otherwise H-saturated 4H-SiC(0001), reaction Cl* → Cl(g) (desorption of a radical) at a surface Si atom, Si-H at a neighbouring site, 0.98 nm² periodic surface cell
functional: r2SCAN+rVV10
length of the Si-Cl bond before it breaks: 2.07 Å